Simulation summary

Compound & Space group & Functional & Result \\
\hline
F$_6$HgScTl & P312, trigonal & r²SCAN & 6s-projected electron count per Tl site in the occupied bands 1.9; barycentre of the filled part of the Tl 6s band referenced to the valence band edge E$_v$ -1.43 eV; 6p-projected electron count per Tl site in the occupied bands 0.3; barycentre of the filled part of the Tl 6p band referenced to the valence band edge E$_v$ -2.94 eV; 5d-projected electron count per Hg site in the occupied bands 9.9; barycentre of the filled part of the Hg 5d band referenced to the valence band edge E$_v$ -4.23 eV \\
AlMg$_2$Sn & I4/mmm, tetragonal & r²SCAN & 3p-projected electron count per Al site in the occupied bands 2.7; mean energy of the filled aluminum 3p states measured from the Fermi level -3.24 eV; 5s-projected electron count per Sn site in the occupied bands 1.6; mean energy of the filled tin 5s states measured from the Fermi level -7.54 eV; 5p-projected electron count per Sn site in the occupied bands 3.4; mean energy of the filled tin 5p states measured from the Fermi level -3.40 eV \\